Calculated properties

Formula	Space group	Case	Method	Iridium isomer shift referenced to metallic iridium [mm/s]
La2Ir2In3	#12	193Ir Mössbauer spectrum	r²SCAN	0.59
Tl2IrBr2F4	#12	193Ir Mössbauer spectrum	r2SCAN+rVV10	-1.28
Ti3IrO	#140	193Ir Mössbauer spectrum	r²SCAN	1.71
ScMgIr4	#216	193Ir Mössbauer spectrum	r²SCAN	1.06
Zr3Nb2Ir3	#193	193Ir Mössbauer spectrum	r²SCAN	2.00
La4Ir2Sb	Cmcm	193Ir Mössbauer spectrum	r²SCAN	3.54
Fe2RhIr	#123	193Ir Mössbauer spectrum	r²SCAN	0.27
Y3Ir2Si4	C2/m	193Ir Mössbauer spectrum	r²SCAN	0.23
VIrGe	#187	193Ir Mössbauer spectrum	r²SCAN	0.16
NpIr2B2C	I4/mmm	193Ir Mössbauer spectrum	r²SCAN	0.60
skutterudite IrSb3	-	193Ir Mössbauer spectrum	r²SCAN	-0.48
Y4IrSe2S	#74	193Ir Mössbauer spectrum	r²SCAN	3.37